[r²SCAN ΔSCF] amorphous In-Zn-O with In:Zn = 5:1, In atom (with a share of the trapped electrons; neighbours O at 2.06, 2.08, 2.19 and 2.52 Å; nearest metal In at 2.77 Å; 2.0 Å from the defect) at an O vacancy holding one H (charge -1; as H on metal; the missing O was bonded to 4 In; nearest metals In at 1.9 Å, In at 2.0 Å, In at 2.3 Å, In at 2.9 Å and Zn at 3.7 Å) (remark: not checked against measurements; a learned potential made the glass; it may ionize in a larger cell; metals trap two of the electrons, and in HSE06 such forms are almost never as stable as charge +1; without the cell's charged background, about 0.2 eV higher per unit of positive charge): core-level In 3d binding-energy shift (relative to its element's mean in the defect-free film) = -0.69 eV
[r²SCAN ΔSCF on r²SCAN+rVV10 geometries] bare (101) surface of anatase TiO₂, C atom (bonded to 3 H and Ga; one of 3 alike) of intact adsorbed GaMe3, adsorbate coverage of 0.86 per nm² (remark: not checked against measurements): core-level C 1s binding-energy shift (relative to C bonded to 3 H and Ga in gaseous GaMe3) = -1.24 eV, initial-state part of the C 1s shift (relative to C bonded to 3 H and Ga in gaseous GaMe3) = 0.15 eV, final-state (screening) part of the C 1s shift (relative to C bonded to 3 H and Ga in gaseous GaMe3) = -1.39 eV